Computed values

CaAuBi2 (101) (space group P4/nmm), 12.6 Å film by HISS -> work function 4.31 eV
TaCo8 (110) (space group I4/mmm), 10.6 Å film by HSEsol -> work function 4.37 eV
Zr4NbN4 (100) (space group I4/m), 7.1 Å film by vdW-DF3-opt1 -> work function 2.82 eV
MnAl4, thin film exposing the (110) face, about 9 Å thick ({210} on the underlying cubic axes), with In for the outermost Al by PBEsol -> work function 4.39 eV